Simulation summary

Crystal  Case  Functional  Remark  Energy of the transition state with respect to the separated reactants [eV]  Surface reaction barrier starting from the adsorbed state [eV]  Reaction energy with the products still adsorbed, referenced to the separated reactants [eV]
a-SiO₂ (4.1 OH/nm²)  reaction O-[C5H13O2Si]* + MoO2Cl2 → O-MoOCl2(O[C5H13O2Si])* at a full inhibitor layer of trimethoxy(propyl)silane (bound by Si(nPr)(OMe)3 + H* → SiC5H13O2* + CH4O; 2.8 per nm²), surface cell area 1.45 nm²  ωB97M-V//r2SCAN+rVV10  not checked against measurements; one patch of a glass that a learned potential made; the slab has a lower form  0.93  1.39  -0.15